L12 ZrAl3 (space group Pm-3m, cubic) by MACE-MPA-0 (machine-learned potential) (remark: without LO-TO splitting) => ω_max(Γ) 321 cm⁻¹
NiRu2Zn (space group P4/mmm, tetragonal) by AM05 => mean density of states in a window of roughly ±0.2 eV centred on EF 1.270 states/eV per atom, avg. Fermi velocity vF 3.150 10⁵ m/s